Computed values

Task: estimate the DFT-PBEsol result for Hf2Nb2In [P4/nmm].
Answer: net magnetization 0.00 μ_B/atom

Task: estimate the Boltzmann equation in PET-OMat, on a structure that the potential relaxed and DFT didn't result for Pr$_{2}$O$_{2}$Te [I4/mmm, tetragonal] (temperature: 300).
Answer: relative weight of the Wigner coherence term in κ$_{lat}$ at 300 K (BTE with an ML interatomic potential) 1.00 %, four-phonon scattering fraction for heat-carrying phonons at 300 K (BTE, MLIP) 12.0 %, κ-weighted median phonon MFP (MLIP, BTE, 300 K) 25.5 nm, lattice thermal conductivity κ$_{a}$ at 300 K (Boltzmann transport, ML potential) 11.33 W/(m·K), lattice contribution to the thermal conductivity along b at 300 K (Boltzmann transport, ML interatomic potential) 11.33 W/(m·K) and c-axis lattice thermal conductivity at 300 K from the Boltzmann transport equation with a machine-learned potential 3.26 W/(m·K)

Task: estimate the r²SCAN+rVV10 with independent particles and HSE06's gap, at long wavelengths result for LiVS2 [R-3m].
Answer: IPA birefringence Δn(0) in the static limit 1.105 and static refractive index in the independent-particle approximation 3.17

Q: What does DFT-r2SCAN give for O3-RhNaO$_{2}$?
A: The theoretical density is 6.11 g/cm^3, the formation energy with respect to competing phases is -79 meV per atom and the atomisation energy per atom is 4.40 eV per atom.